First-principles data

When ordered In2Si0.5Ge0.5S5 (No. 1) is calculated with DFT-r2SCAN, the volume is 28 Å³ per atom.

We ran DFT-PBEsol on C40 titanium disilicide (No. 180) (P = 4.5 GPa) and found that its density of states within about 0.2 eV of the Fermi energy is 0.389 states/eV per atom.

When CsInS2 (No. 166) (lattice parameters set to CsScS2 values) is calculated with DFT-r2SCAN, the hole eff. mass (directional harmonic avg.) is 0.698 m₀.

When Al2AsBP2 (No. 119) is calculated with PET-OMat-S (machine-learned potential), the ΔHf is -0.3 eV/atom.